First-principles data

DFT-PBEsol predicts that hexagonal BaAlSi in P-6m2 has an electronic density of states near the Fermi level (within about 0.2 eV) of 0.569 states/eV per atom and an average Fermi velocity of 4.282 10⁵ m/s.
DFT-PBE predicts that PdNiAs in P31m has an electronic density of states near the Fermi level (within about 0.4 eV) of 0.590 states/eV per atom.
DFT (LDA) predicts that a (010) slab of diaspore-type HGaO₂ (thickness t = 7.4 Å) has an ionization energy of 7.01 eV.
MACE-MPA-0 (machine-learned potential) gives a (100) slab of tetragonal PtBi₂ in I4/mmm (thickness t = 8.5 Å) an E_surf of 0.47 J/m2.
DFT-PBE gives YTaS6 in Pm (remark: doubtful: it includes the strain energy of another functional's geometry) a formation enthalpy of -0.99 eV per atom.
DFT-PBE predicts that L12 Fe₃Ni in Pm-3m has a net magnetic moment μ of 1.50 μ_B/atom.
SevenNet-l3i5 (machine-learned potential) gives orthorhombic HfTiSi₄ in Amm2 a volume of 15.3 Å3/atom.
DFT-PBEsol predicts that orthorhombic HfVO₄ in F222 has a net magnetic moment μ of 0.16 μ_B/atom.
DFT (r2SCAN) predicts that the (111) surface of C in Fd-3m (18.5 Å film, hydrogen-capped) has an ionization energy of 3.48 eV.
MACE-MPA-0 (machine-learned potential) predicts that a neutral Cd vacancy (next to 1 S and 3 Se) in Cd2SSe in P3m1 (36-atom cell, from the pure elements) has an E_form of 2.23 eV.
DFT (r2SCAN) gives a (001) slab of r-TiAl₂ (thickness t = 12.1 Å) (remark: doubtful: it includes the strain energy of another functional's geometry) an E_surf of 1.73 J/m2.
DFT (LDA) gives the neutral Pt vacancy in cubic LiCdPtSn in F-43m (32-atom host supercell, chemical potentials taken from the elemental phases) (remark: doubtful: it includes the strain energy of another functional's geometry) an E_form of 2.02 eV.